Simulation summary

Task: estimate the r²SCAN result for a Ga atom (bonded to 4 O; 2.73 Å from the defect) at interstitial H (charge +1; as a hydroxyl; nearest metals In at 2.5 Å, In at 2.7 Å, In at 2.7 Å, Zn at 2.7 Å and Ga at 2.7 Å) in melt-quenched amorphous InGaZnO4 (quench rate 3 K/ps) (remark: such values missed their lab check; a learned potential made the glass).
Answer: ⁷¹Ga quadrupolar coupling constant C_Q 13.5 MHz and quadrupolar asymmetry parameter ηQ 0.09

Q: What does r2SCAN with half a core hole give for an O atom (of a hydroxyl; neighbours In at 2.28 Å (which has 6 O), In at 2.30 Å (6 O), In at 2.31 Å (6 O); H at 0.977 Å; 0.98 Å from the defect) at interstitial H (charge +1; as a hydroxyl; nearest metals In at 2.6 Å, Zn at 2.7 Å, In at 2.7 Å, Ga at 2.7 Å and In at 2.8 Å) in amorphous mixed oxide of indium, gallium and zinc in the atomic proportions 3:1:1 (1 eV broadening, energy scale calibrated to ZnO's measured peak) (remark: not checked against measurements; a learned potential made the glass)?
A: The peak absorption cross section at the oxygen K edge (1st peak out of 2) is 1.05 Mb and the O K-edge absorption cross section at the 2nd of 2 peaks is 1.08 Mb.

Task: estimate the scalar-relativistic r2SCAN result for a pair of neutral Mn and Re atoms in vacuum (lowest electronic state found, spin-unrestricted).
Answer: number of spin-up minus spin-down electrons with the atoms 0.7 Å apart 2, number of spin-up minus spin-down electrons with the atoms 0.8 Å apart 2, number of spin-up minus spin-down electrons with the atoms 0.9 Å apart 2, number of spin-up minus spin-down electrons with the atoms 1 Å apart 2, number of spin-up minus spin-down electrons with the atoms 1.1 Å apart 2 and number of spin-up minus spin-down electrons with the atoms 1.2 Å apart 2

Q: What does r2SCAN-D4//ωB97X-D3(BJ) give for the electron-induced loss of a singly charged hydrogen cation from gas-phase NiH2 leaving neutral NiH and 2 free electrons (remark: not checked against measurements; a ground state's spin is unsure)?
A: The 0 K thermochemical limit for the reaction is 15.82 eV.

Task: estimate the r2SCAN+rVV10 result for the reaction Al(CH3)3(g) → Al(CH3)2* + CH3* (dissociative adsorption) at the two atoms of one dimer (bare Si and bare Si) on H-terminated Si(001)-2×1 (except at the reaction site) (2.36 nm² cell) (remark: its k-points omit Γ, so the gap may be too wide).
Answer: E_HOMO − E_vac of the slab before the reaction step -5.15 eV and E_LUMO of the slab vs. vacuum (before the step) -3.98 eV

Q: What does optB86b-vdW on r2SCAN geometries give for Ru substituting for N in tungsten mononitride (Pm-3m) (remark: not checked against measurements)?
A: The Ru impurity formation energy, referenced to bulk Ru and N2 is 2.91 eV.

Q: What does HSE06 give for a near-interfacial Si DB (three back bonds to C) with added F in a stack of SiO2 on (1-100)-face 4H-SiC (0.3 Å into the 4H-SiC from interface 1) (remark: one site in one model; the site was built around H, so may be tight; a lower structure may be missing; not checked against measurements)?
A: The binding energy Eb referenced to an isolated F atom, positive for a bound state, with the defect charge unchanged at 0 is 6.36 eV, the binding energy relative to an isolated F atom (positive if bound) with the Fermi level at the 4H-SiC valence band maximum is 4.79 eV, the energy released on binding a free F atom with the Fermi level in the middle of the 4H-SiC band gap is 6.36 eV and the energy cost of removing the bound F as a free atom with EF at the conduction band edge of 4H-SiC is 6.18 eV.

Task: estimate the DD-RSH-CAM result for a C interstitial defect in alpha-trisilicon tetranitride.
Answer: d_min(C–N), q = +4 1.30 Å, d_min(C–N), q = +2 1.26 Å, d_min(C–N), q = +1 1.22 Å, d_min(C–N), q = 0 1.26 Å, d_min(C–N), q = -1 1.35 Å and d_min(C–N), q = -2 1.54 Å